Simulation summary

When the coincidence interface of RuAl(110) with Ta-terminated WC-type TaN(0001) (6:10 supercell match, relative rotation 24.7°, with the strain (1.6% and -0.5%) applied to TaN) is calculated with DFT (PBEsol) (remark: not checked against measurements; an idealized interface), the work of separation between the interfacial RuAl layer and the rest of the RuAl is 4.36 J m⁻².
When the coincidence interface of RuAl(110) with Al-terminated α-Al2O3(0001) (8:5 supercell match, relative rotation 0°, with the strain (2.3% and 0.3%) applied to Al2O3) is calculated with DFT (r2SCAN) (remark: not checked against measurements; an idealized interface; a lower structure may exist; the conductor's atoms have changed the termination; the interface was relaxed in a higher electronic state; its electronic or magnetic state is unsure), the work of separation between the interfacial RuAl layer and the rest of the RuAl is 4.31 J m⁻².